Calculated properties

* HfTiRh6In4 [Amm2]: BLYP (remark: doubtful: it includes the strain energy of another functional's geometry) energy of mixing ΔE_mix (reference states: TiRh3In2 and HfRh3In2, both in space group Cmmm) 4.096 meV per atom
* CuAg3Co3 [No. 160], (11-20) slab, film thickness 4.0 Å: GGA-PBEsol work function φ 4.4 eV
* B2 FeCo [No. 221], neutral vacant cobalt site, supercell size: 32 atoms: r²SCAN mean outward relaxation of the nearest neighbours around the defect -0.069 Å, largest displacement of a host atom 0.069 Å
* ordered Sn0.125Ge0.25Si0.625 [No. 25]: HSE calculated maximum bandgap in the neighbourhood of the Fermi energy 0.862 eV, calculated energy gap between occupied and unoccupied states 0.862 eV